DFT results

Calculations on a single Bi atom adsorbed at the B step edge (triangular microfacet) of Rh(111) with PBEsol (remark: the same calculation in r2SCAN+rVV10 missed its lab check on barriers) yield a diffusion barrier for hops on the terrace above the step of 0.184 eV, a barrier to adatom hopping along the ascending step edge, on the lower terrace side of 0.582 eV, a hopping barrier for interlayer transport down the step, measured from the upper-edge site of 0.682 eV, an additional step-edge barrier for hopping down, taken as descent saddle energy minus terrace saddle energy of 0.599 eV, an energy barrier for an adatom at the upper step edge to descend by exchange with a step-edge atom of 0.665 eV and an additional step-edge barrier for exchange descent, taken as descent saddle energy minus terrace saddle energy of 0.582 eV.

Calculations on a single Ir adatom at a type-A step edge (square microfacet) of Au(111) with RPBE (remark: the same calculation in r2SCAN+rVV10 missed its lab check on barriers; the adatom is metastable, as it's lower once it enters or rearranges the surface) yield a diffusion barrier for hops on the terrace above the step of 0.240 eV, a barrier to adatom hopping along the ascending step edge, on the lower terrace side of 0.821 eV, a hopping barrier for interlayer transport down the step, measured from the upper-edge site of 0.649 eV, an additional step-edge barrier for hopping down, taken as descent saddle energy minus terrace saddle energy of 0.277 eV, an energy barrier for an adatom at the upper step edge to descend by exchange with a step-edge atom of 0.007 eV and an additional step-edge barrier for exchange descent, taken as descent saddle energy minus terrace saddle energy of -0.365 eV.

With r2SCAN+rVV10, we obtain for a single Re adatom at a B-type step on Re(0001) (remark: this method missed its lab check on barriers) a diffusion barrier for hops on the terrace above the step of 0.505 eV, a barrier to adatom hopping along the ascending step edge, on the lower terrace side of 0.560 eV, a hopping barrier for interlayer transport down the step, measured from the upper-edge site of 1.328 eV, an additional step-edge barrier for hopping down, taken as descent saddle energy minus terrace saddle energy of 0.843 eV, an energy barrier for an adatom at the upper step edge to descend by exchange with a step-edge atom of 0.803 eV and an additional step-edge barrier for exchange descent, taken as descent saddle energy minus terrace saddle energy of 0.318 eV.

With RPBE, we obtain for a single Ni adatom at a type-A step edge (square microfacet) of Hf(0001) (remark: the same calculation in r2SCAN+rVV10 missed its lab check on barriers; the program warned about an electronic state; the slab's magnetism may be an artefact) a diffusion barrier for hops on the terrace above the step of 0.289 eV, a barrier to adatom hopping along the ascending step edge, on the lower terrace side of 0.585 eV, an additional step-edge barrier for hopping down, taken as descent saddle energy minus terrace saddle energy of 0.897 eV and an additional step-edge barrier for exchange descent, taken as descent saddle energy minus terrace saddle energy of 0.616 eV.

Calculations on a single Pd adatom at a close-packed step on the Nb(110) surface with PBEsol (remark: the same calculation in r2SCAN+rVV10 missed its lab check on barriers) yield a diffusion barrier for hops on the terrace above the step of 0.457 eV, a barrier to adatom hopping along the ascending step edge, on the lower terrace side of 0.460 eV, a hopping barrier for interlayer transport down the step, measured from the upper-edge site of 1.033 eV, an additional step-edge barrier for hopping down, taken as descent saddle energy minus terrace saddle energy of 0.717 eV, an energy barrier for an adatom at the upper step edge to descend by exchange with a step-edge atom of 0.797 eV and an additional step-edge barrier for exchange descent, taken as descent saddle energy minus terrace saddle energy of 0.481 eV.

With PBEsol, we obtain for a single Ru adatom at a B step (with a triangular microfacet), with Ta in every third site of its edge, of Ru(0001) (remark: the same calculation in r2SCAN+rVV10 missed its lab check on barriers; the added element's arrangement is assumed) a diffusion barrier for hops on the terrace above the step of 0.797 eV, a barrier to adatom hopping along the ascending step edge, on the lower terrace side of 0.761 eV, a hopping barrier for interlayer transport down the step, measured from the upper-edge site of 1.066 eV, an additional step-edge barrier for hopping down, taken as descent saddle energy minus terrace saddle energy of 0.225 eV, an energy barrier for an adatom at the upper step edge to descend by exchange with a step-edge atom of 0.576 eV and an additional step-edge barrier for exchange descent, taken as descent saddle energy minus terrace saddle energy of -0.265 eV.

With PBEsol, we obtain for a single Pd atom adsorbed at the B step edge (triangular microfacet) of Cu(111) (remark: the same calculation in r2SCAN+rVV10 missed its lab check on barriers) a diffusion barrier for hops on the terrace above the step of 0.044 eV, a barrier to adatom hopping along the ascending step edge, on the lower terrace side of 0.412 eV, a hopping barrier for interlayer transport down the step, measured from the upper-edge site of 0.784 eV, an additional step-edge barrier for hopping down, taken as descent saddle energy minus terrace saddle energy of 0.715 eV, an energy barrier for an adatom at the upper step edge to descend by exchange with a step-edge atom of 0.102 eV and an additional step-edge barrier for exchange descent, taken as descent saddle energy minus terrace saddle energy of 0.033 eV.

With r2SCAN+rVV10, we obtain for a single Zr adatom at a close-packed step on the Ta(110) surface (remark: this method missed its lab check on barriers; the slab's magnetism may be an artefact) a diffusion barrier for hops on the terrace above the step of 0.183 eV, a barrier to adatom hopping along the ascending step edge, on the lower terrace side of 0.318 eV, a hopping barrier for interlayer transport down the step, measured from the upper-edge site of 1.542 eV, an additional step-edge barrier for hopping down, taken as descent saddle energy minus terrace saddle energy of 1.344 eV, an energy barrier for an adatom at the upper step edge to descend by exchange with a step-edge atom of 0.560 eV and an additional step-edge barrier for exchange descent, taken as descent saddle energy minus terrace saddle energy of 0.362 eV.

Calculations on a single Cu adatom at a B step (with a triangular microfacet) of Mg(0001) with RPBE (remark: the same calculation in r2SCAN+rVV10 missed its lab check on barriers; the adatom is metastable, as it's lower once it enters or rearranges the surface) yield a diffusion barrier for hops on the terrace above the step of 0.035 eV, a barrier to adatom hopping along the ascending step edge, on the lower terrace side of 0.224 eV, a hopping barrier for interlayer transport down the step, measured from the upper-edge site of 0.248 eV, an additional step-edge barrier for hopping down, taken as descent saddle energy minus terrace saddle energy of 0.107 eV, an energy barrier for an adatom at the upper step edge to descend by exchange with a step-edge atom of 0.020 eV and an additional step-edge barrier for exchange descent, taken as descent saddle energy minus terrace saddle energy of -0.120 eV.

With PBEsol, we obtain for a single Hf adatom at a close-packed step on the Mo(110) surface (remark: the same calculation in r2SCAN+rVV10 missed its lab check on barriers) a diffusion barrier for hops on the terrace above the step of 0.353 eV, a barrier to adatom hopping along the ascending step edge, on the lower terrace side of 0.517 eV, a hopping barrier for interlayer transport down the step, measured from the upper-edge site of 1.468 eV, an additional step-edge barrier for hopping down, taken as descent saddle energy minus terrace saddle energy of 1.445 eV, an energy barrier for an adatom at the upper step edge to descend by exchange with a step-edge atom of 0.918 eV and an additional step-edge barrier for exchange descent, taken as descent saddle energy minus terrace saddle energy of 0.895 eV.

Calculations on a single Sn adatom at a type-A step edge (square microfacet) of Ir(111) with r2SCAN+rVV10 (remark: this method missed its lab check on barriers) yield a diffusion barrier for hops on the terrace above the step of 0.163 eV, a barrier to adatom hopping along the ascending step edge, on the lower terrace side of 0.614 eV, a hopping barrier for interlayer transport down the step, measured from the upper-edge site of 0.149 eV and an additional step-edge barrier for hopping down, taken as descent saddle energy minus terrace saddle energy of 0.043 eV.

With PBEsol, we obtain for a single Ta atom adsorbed at the B step edge (triangular microfacet) of Al(111) (remark: the same calculation in r2SCAN+rVV10 missed its lab check on barriers; the adatom is metastable, as it's lower once it enters or rearranges the surface; it may sink or react before it hops) a diffusion barrier for hops on the terrace above the step of 0.196 eV.

With RPBE, we obtain for a single Cu adatom at a type-A step edge (square microfacet) of Ti(0001) (remark: the same calculation in r2SCAN+rVV10 missed its lab check on barriers) a diffusion barrier for hops on the terrace above the step of 0.040 eV, a barrier to adatom hopping along the ascending step edge, on the lower terrace side of 0.268 eV, a hopping barrier for interlayer transport down the step, measured from the upper-edge site of 0.585 eV, an additional step-edge barrier for hopping down, taken as descent saddle energy minus terrace saddle energy of 0.580 eV, an energy barrier for an adatom at the upper step edge to descend by exchange with a step-edge atom of 0.458 eV and an additional step-edge barrier for exchange descent, taken as descent saddle energy minus terrace saddle energy of 0.452 eV.

Calculations on a single Mn adatom at a type-A step edge (square microfacet) of Ag(111) with PBEsol (remark: the same calculation in r2SCAN+rVV10 missed its lab check on barriers; the adatom is metastable, as it's lower once it enters or rearranges the surface) yield a diffusion barrier for hops on the terrace above the step of 0.056 eV, a barrier to adatom hopping along the ascending step edge, on the lower terrace side of 0.365 eV, a hopping barrier for interlayer transport down the step, measured from the upper-edge site of 0.494 eV, an additional step-edge barrier for hopping down, taken as descent saddle energy minus terrace saddle energy of 0.471 eV, an energy barrier for an adatom at the upper step edge to descend by exchange with a step-edge atom of 0.230 eV and an additional step-edge barrier for exchange descent, taken as descent saddle energy minus terrace saddle energy of 0.207 eV.

Calculations on a single Zr adatom at a close-packed step on the V(110) surface with r2SCAN+rVV10 (remark: this method missed its lab check on barriers; the search for paths was incomplete; the program warned about an electronic state) yield a diffusion barrier for hops on the terrace above the step of 0.124 eV, a barrier to adatom hopping along the ascending step edge, on the lower terrace side of 0.386 eV, a hopping barrier for interlayer transport down the step, measured from the upper-edge site of 1.762 eV, an additional step-edge barrier for hopping down, taken as descent saddle energy minus terrace saddle energy of 1.637 eV and an additional step-edge barrier for exchange descent, taken as descent saddle energy minus terrace saddle energy of 0.660 eV.